Calculated properties

* amorphous Si33.33O66.67, Pd_Si defect, site average: HSE06 (remark: this method missed its lab check; a learned potential made the glass; HSE06 spreads holes too much in silica; often inside a band) vertical level above valence band (charge 0 to +1) -0.16 eV, vertical level below conduction band (charge 0 to +1) 7.65 eV
* amorphous Y2O3, Nb on Y's site, mean over sites: HSE06 (remark: this method missed its lab check; a learned potential made the glass; only 3 of 6 sites gave a value) vertical level above valence band (charge +1 to 0) 5.42 eV, vertical level below conduction band (charge +1 to 0) -0.16 eV